With r2SCAN, we obtain for Co diffusion along the Σ13 (510)[001] symmetric tilt grain boundary in fcc Cu (remark: this method missed its lab check) a diffusion barrier of the Co_CuV_Cu pair along [001] of 0.84 eV, a diffusion barrier of the Co_CuV_Cu pair along [15̄0] of 1.47 eV, a Co interstitial(cy) migration barrier along [001] of 0.35 eV and a Co interstitial(cy) migration barrier along [15̄0] of 1.77 eV.
Calculations on Co diffusion along the coincidence interface of Cu(111) with Al-terminated wurtzite AlN(0001) (13:9 lattice match, 13.9° rotation, strains of -2.2% and -2.2% in AlN) with PBEsol (remark: the same calculation in r2SCAN missed its lab check; an idealized interface) yield a diffusion barrier of the Co_CuV_Cu pair along [1̄01] of 0.92 eV, a diffusion barrier of the Co_CuV_Cu pair along [12̄1] of 0.92 eV, a Co interstitial(cy) migration barrier along [1̄01] of 1.12 eV and a Co interstitial(cy) migration barrier along [12̄1] of 1.12 eV.